First-principles data

Compound & Symmetry & Case & Method & γ$_{surf}$ [J m-2] \\
\hline
2H-CuScO2 & P63/mmc & (11-20) surface, 4.8 Å film & CHGNet 0.3.0 (machine-learned potential) & 0.8 \\
tetragonal Fe$_{2}$As(1 0 0) surface & - & 5.5 Å thick film & DFT (PBE) & 1.4 \\